Simulation summary

NbAsP in Cm by hybrid DFT (HSE06) (remark: doubtful: so small a gap may close between the k-points) => calculated band gap 0.09 eV
A15 Mo<sub>3</sub>Al in Pm-3n by hybrid DFT (HSE06) => calculated band gap 0.00 eV [expt.: band gap 0 eV (A15, a metal, no gap)]
Y<sub>4</sub>Zn<sub>2</sub>MgAl in P4/mmm, 1 + 1 superlattice by hybrid DFT (HSE06) => calculated band gap 0.00 eV
α-PbO in P4/nmm by HSE06+D3(BJ) => calculated band gap 1.95 eV [expt.: band gap 1.9 eV (tetragonal, indirect)]
ScGaGeTe in P2/m, 1 + 1 superlattice by DFT (r2SCAN) => calculated band gap 0.00 eV
Ga<sub>2</sub>RuIr in Fm-3m by DFT (r2SCAN) => calculated band gap 0.00 eV
VIr<sub>2</sub> in C2/m by hybrid DFT (HSE06) => calculated band gap 0.00 eV
LaNbVSi2C in P4/mmm, 2 + 2 superlattice by DFT-PBEsol => calculated band gap 0.00 eV